Simulation summary

## GaN containing mercury as an impurity
HSE06 multiphonon capture (equal parabolas, linear coupling) plus radiative capture results
log10 of the capture coefficient for holes: -10.6 cm³/s